Computed values

formula & case & theory & remark & result \\
\hline
gas-phase reaction AsMe2I → AsMe2 + I & - & CCSD(T)//PBE0-D3(BJ) & - & reaction enthalpy for bond cleavage at 298 K 219.6 kJ mol⁻¹ \\
methyl-functionalized amorphous SiO₂ (model of SiOCH) with 2.8 Si-CH₃/nm² and 1.4 OH/nm² & reaction O-H* + SiMe3(NEt2) → O-SiMe3* + HNEt2 (SiMe3(NEt2) = (diethylamino)trimethylsilane), cell footprint 1.45 nm² & HSE06-D3(BJ)//r²SCAN+rVV10 & r2SCAN+rVV10 missed its lab check on barriers; one patch of a glass that a learned potential made; the slab may have a lower form & E_a from the adsorbed state 0.51 eV; apparent barrier (transition state vs. separated reactants) -0.41 eV \\